First-principles data

Calculations on CaBi2Ta2O9 (space group C2/m) with DFT-r2SCAN yield a Bader partial charge averaged over Ca sites of 1.65 e, a Bader partial charge averaged over Bi sites of 1.97 e, a Bader partial charge averaged over Ta sites of 3.04 e and a Bader partial charge averaged over O sites of -1.30 e.
Calculations on AgMnZrS4 (space group Imma) with DFT-r2SCAN yield a Néel point of 161 K, a magnetic ordering temperature in the mean-field approximation of 209 K, a Weiss temperature θW of 2.5 K, a width of the magnon spectrum of 38 meV, a fastest spin-wave speed of 12 km/s and a slowest magnon speed of 8.3 km/s.